{"formula": "H2O2* decomposition to 2 OH* on the (111) surface of iridium already carrying 1.9 cyclopentadienyl (Cp) groups per square nanometer", "case": "supercell area of 1.61 nm²", "xc": "optB88-vdW//rev-vdW-DF2", "remark": "the same calculation in rev-vdW-DF2 missed its lab check on clean surfaces' barriers; the layer has a lower arrangement that the search missed; any barrier to entering the layer is left out", "energy of the transition state relative to the gas-phase reactant [eV]": -0.69}